When KNa2P3O9 (P-1) is calculated with DFT-r2SCAN, the nearest-neighbour bond length d(P–O) is 1.48 Å, the nearest-neighbour bond length d(Na–O) is 2.34 Å and the nearest-neighbour bond length d(K–O) is 2.67 Å.

We ran r2SCAN+rVV10 on Fr2ThI6 (Fm-3m) and found that its nearest-neighbour bond length d(Th–I) is 3.06 Å and its nearest-neighbour bond length d(Fr–I) is 4.24 Å.

We ran DFT-r2SCAN on La3AgAl (C2/m) and found that its closest Al–Al contact distance is 2.73 Å, its nearest-neighbour bond length d(La–Ag) is 3.11 Å and its nearest-neighbour bond length d(La–Al) is 3.12 Å.

We ran DFT-r2SCAN on CaMg2Pd2As2 (R-3m) and found that its nearest-neighbour bond length d(Pd–As) is 2.58 Å, its nearest-neighbour bond length d(Mg–Pd) is 2.68 Å and its nearest-neighbour bond length d(Ca–As) is 3.14 Å.

We ran r2SCAN+rVV10 on C4H7ClN2Na2O4S (Imma) and found that its nearest-neighbour bond length d(O–H) is 0.97 Å, its nearest-neighbour bond length d(N–H) is 1.02 Å, its nearest-neighbour bond length d(C–H) is 1.08 Å, its nearest-neighbour bond length d(C–O) is 1.26 Å, its nearest-neighbour bond length d(C–N) is 1.35 Å and its nearest-neighbour bond length d(C–S) is 1.67 Å.

When Ba5Ag2Au5 (C2/m) is calculated with DFT-r2SCAN, the nearest-neighbour bond length d(Ag–Au) is 2.81 Å, the closest Au–Au contact distance is 3.01 Å, the nearest-neighbour bond length d(Ba–Au) is 3.32 Å and the nearest-neighbour bond length d(Ba–Ag) is 3.40 Å.

When VBAsO (P4/nmm) is calculated with DFT-r2SCAN, the nearest-neighbour bond length d(V–O) is 1.99 Å and the nearest-neighbour bond length d(B–As) is 2.18 Å.

We ran DFT-r2SCAN on CaAg11Zn (C2/m) and found that its nearest-neighbour bond length d(Ag–Zn) is 2.64 Å, its closest Ag–Ag contact distance is 2.70 Å and its nearest-neighbour bond length d(Ca–Ag) is 3.34 Å.